Calculated properties

PBE0 predicts that the neutral Te self-interstitial (Te_i) in 2H-molybdenum ditelluride (P6_3/mmc, No. 194) (24-atom cell) (remark: doubtful: the cells may differ in a second way, such as a distortion that only some of them made, so their differences needn't come from the stated change) has a computed largest energy gap near the Fermi level of 0.834 eV and a computed HOMO-LUMO gap of 0.834 eV. In the lab, undoped MoTe2 (2H, P63/mmc) shows a band gap of 1.0 eV (indirect, bulk).

DFT (PBEsol) gives trigonal In3AlGa2P6 (indium aluminum gallium phosphide) (P31m, No. 157) a computed largest energy gap near the Fermi level of 0.961 eV and a computed HOMO-LUMO gap of 0.961 eV.